{"formula": "clean ruthenium (0001) surface", "case": "reaction [C5H5N]* + Ru(PhEt)(Et-chd) → [C5H5N]Ru(PhEt)* + Et-chd (Ru(PhEt)(Et-chd) = (1-ethyl-1,4-cyclohexadiene)(ethylbenzene)ruthenium) at a full inhibitor layer of pyridine (bound by pyridine → pyridine*; 2.5 per nm²), less one molecule per cell,, 1.57 nm² surface unit cell, gas-phase pressure of 10 Pa", "xc": "transition-state theory on r2SCAN+rVV10", "remark": "not checked against measurements; from a constrained structure, not a true saddle; with estimated vibrations", "log10 of the frequency factor for reaction of the adsorbed molecule in s⁻¹ at 250 °C": 13.1, "log10 of the first-order rate constant for reaction of the adsorbed species, in s⁻¹, at 250 °C": -10.7}
{"formula": "GaMe3 adsorbed on hydroxylated anatase TiO2(001), with 4.7 terminal OH per nm²", "case": "0.78 intact molecules per nm²", "xc": "RPA@PBEsol//r2SCAN+rVV10", "remark": "not checked against measurements; the real surface's reconstruction is left out", "E_ad (negative values indicate attraction to the surface) [eV]": -0.78}